With r²SCAN, we obtain for substitutional Ti on the Ga site at the Ga-core 30° Shockley partial in cubic GaAs (F-43m) (Burgers vector 1/6⟨112⟩, line along ⟨110⟩, glide plane (111), core structure: glide set, with its core atoms paired along the line, one defect per 16.0 Å of line) (remark: not checked against measurements) a (+1/0) transition level above the bulk valence band maximum for the defect at the dislocation core of 0.52 eV and a charge transition level ε(+1/0) in the bulk, relative to the VBM of 0.37 eV.
With r²SCAN, we obtain for Cl_i at the 90° Shockley partial in cubic Si (Fd-3m) (Burgers vector 1/6⟨112⟩, line along ⟨110⟩, glide plane (111), core structure: glide set, with the single-period reconstruction, one defect per 15.4 Å of line) (remark: not checked against measurements) a (+1/-1) transition level above the bulk valence band maximum for the defect at the dislocation core of 0.54 eV and a charge transition level ε(+1/0) in the bulk, relative to the VBM of 0.74 eV.
Calculations on Co replacing Al at a screw-type threading dislocation with a c-type Burgers vector in hexagonal AlN (P6_3mc) (screw dislocation, b = [0001], line parallel to b, lowest-energy core configuration found, 1 defect per 10.0 Å of dislocation length) with r²SCAN (remark: not checked against measurements) yield a (0/-1) transition level above the bulk valence band maximum for the defect at the dislocation core of 2.25 eV, a (-1/-2) transition level above the bulk valence band maximum for the defect at the dislocation core of 3.16 eV, a charge transition level ε(+1/0) in the bulk, relative to the VBM of 0.55 eV, a charge transition level ε(0/-1) in the bulk, relative to the VBM of 1.86 eV and a charge transition level ε(-1/-2) in the bulk, relative to the VBM of 4.73 eV.
Calculations on Te on P's site at the P core of the 90° Shockley partial in InP (F-43m) (Burgers vector 1/6⟨112⟩, line along ⟨110⟩, glide plane (111), core structure: glide set, with the double-period reconstruction, one defect per 16.7 Å of line) with HSE06 on r²SCAN geometries (remark: not checked against measurements; includes the potential of a charged line, which depends on the cell) yield a (+1/-1) transition level above the bulk valence band maximum for the defect at the dislocation core of 0.92 eV.
Calculations on Cu substituting for Al at the P core of a 30° Shockley partial in cubic AlP (F-43m) (Burgers vector 1/6⟨112⟩, line along ⟨110⟩, glide plane (111), core structure: glide set, with its core atoms paired along the line, one defect per 15.5 Å of line) with HSE06 on r²SCAN geometries (remark: not checked against measurements; includes the potential of a charged line, which depends on the cell) yield a (-1/-2) transition level above the bulk valence band maximum for the defect at the dislocation core of 1.55 eV.
With r²SCAN, we obtain for substitutional O on the Sb site at the Sb-core 90° Shockley partial in cubic GaSb (F-43m) (Burgers vector 1/6⟨112⟩, line along ⟨110⟩, glide plane (111), core structure: glide set, with the double-period reconstruction, one defect per 17.3 Å of line) (remark: not checked against measurements) a charge transition level ε(+1/-1) in the bulk, relative to the VBM of 0.17 eV.
With r²SCAN, we obtain for F on C's site at the C core of the Frank partial of vacancy type in SiC (P63mc) (4H polytype, Burgers vector 1/4[0001], line along ⟨11-20⟩, fault plane (0001), lowest core structure found, one defect per 12.3 Å of line) (remark: not checked against measurements) a (+1/0) transition level above the bulk valence band maximum for the defect at the dislocation core of 1.23 eV, a charge transition level ε(+3/+1) in the bulk, relative to the VBM of 0.74 eV, a charge transition level ε(+1/0) in the bulk, relative to the VBM of 2.42 eV and a charge transition level ε(0/-1) in the bulk, relative to the VBM of 2.59 eV.
Calculations on Cu substituting for Al at the As core of a 30° Shockley partial in cubic AlAs (F-43m) (Burgers vector 1/6⟨112⟩, line along ⟨110⟩, glide plane (111), core structure: glide set, with its core atoms paired along the line, one defect per 16.1 Å of line) with r²SCAN (remark: not checked against measurements) yield a charge transition level ε(+1/0) in the bulk, relative to the VBM of 0.06 eV, a charge transition level ε(0/-1) in the bulk, relative to the VBM of 0.41 eV and a charge transition level ε(-1/-2) in the bulk, relative to the VBM of 0.95 eV.
Calculations on C-site S impurity at the 90-degree Shockley partial dislocation in cubic C (Fd-3m) (Burgers vector 1/6⟨112⟩, line along ⟨110⟩, glide plane (111), core structure: glide set, with the double-period reconstruction, one defect per 10.1 Å of line) with r²SCAN (remark: not checked against measurements) yield a (+2/+1) transition level above the bulk valence band maximum for the defect at the dislocation core of 0.39 eV, a (+1/0) transition level above the bulk valence band maximum for the defect at the dislocation core of 1.20 eV, a (0/-1) transition level above the bulk valence band maximum for the defect at the dislocation core of 3.46 eV, a (-1/-2) transition level above the bulk valence band maximum for the defect at the dislocation core of 3.56 eV, a charge transition level ε(+2/+1) in the bulk, relative to the VBM of 1.87 eV and a charge transition level ε(+1/0) in the bulk, relative to the VBM of 3.18 eV.
Calculations on Li on Ga's site at the threading screw (c-type) dislocation in GaN (P63mc) (Burgers vector [0001], line along [0001], lowest core structure found, one defect per 10.4 Å of line) with r²SCAN (remark: not checked against measurements) yield a (+1/0) transition level above the bulk valence band maximum for the defect at the dislocation core of 1.52 eV, a (0/-2) transition level above the bulk valence band maximum for the defect at the dislocation core of 1.89 eV, a charge transition level ε(0/-1) in the bulk, relative to the VBM of 0.25 eV and a charge transition level ε(-1/-2) in the bulk, relative to the VBM of 0.73 eV.
Calculations on interstitial H at the Ga core of the Lomer edge dislocation in GaP (F-43m) (Burgers vector 1/2⟨110⟩, line along ⟨110⟩, glide plane (001), core structure: 5/7 ring, one defect per 15.4 Å of line) with r²SCAN (remark: not checked against measurements; the crystal between the cell's cores is strongly sheared) yield a charge transition level ε(+1/-1) in the bulk, relative to the VBM of 1.03 eV.